Computed values

Crystal, Space group, System, Method, Remark, WF [eV]
(001) ReNaF6 surface, #225, 4.2 Å thick film, r2SCAN meta-GGA, "doubtful: the run may have ended in a false, metastable or unconverged electronic or spin state", 6.02
(11-20) Al6Cu3Mn surface, #156, 4.1 Å thick film, DFT (PBEsol), -, 4.50
GdPtP, -, "(11-20) film, about 10 Å thick, with Y for the outermost Gd", PBEsol+U+D3(BJ), -, 4.17
AlPt2Ti, -, "(110)-cut slab, slab thickness of about 8 Å", mBEEF, -, 4.76
ScAgZn2, F-43m, "(110) surface, 11.3 Å film", DFT-LDA, -, 4.27
ReZrS4, -, "neutral Re-on-Zr antisite in a sheet, 36-atom simulation cell", HSE06 hybrid DFT, doubtful, 5.76
Co3Al4, R3m, "(11-20) surface, 6.8 Å film", DFT (PBEsol), -, 4.26
(001) Sn2Ag4Au3 surface, #12, 16.7 Å thick film, r2SCAN+SOC, -, 4.63
(100) AuAsTe surface, #12, 22.9 Å thick film, HSE06 hybrid DFT, doubtful: this k-mesh is coarse for a metal, 4.63
(11-20) Zn2Rh3Sb surface, #164, 6.5 Å thick film, SCAN+rVV10, -, 4.86
Ta3Pt4, I4/mmm, "(110) surface, 7.1 Å film", optPBE-vdW, -, 4.89
Zr5Fe4Rh, P4/mmm, "(110) surface, 8.9 Å film", r2SCAN meta-GGA, -, 4.05